{"formula": "Na2Zn2CSe", "sg": "P4mm, No. 99", "case": "uniaxially strained by -1.5% along [110]", "xc": "GGA-PBEsol", "V/N [Å³/atom]": 17.3}